formula	symmetry	system	method	result
ordered CdGe0.5Si0.5P2	I-4	Si vacancy, growth conditions most conducive to defect formation	r2SCAN with HSE06 band edges	formation energy (charge -3, Fermi level at VBM) 7.09 eV; formation energy (charge -4, Fermi level at VBM) 8.84 eV
Sb2Te2S	R-3m	antisite Te on the S sublattice, growth conditions most conducive to defect formation	r2SCAN+rVV10 with HSE06 band edges	formation energy (charge 0, Fermi level at VBM) 0.30 eV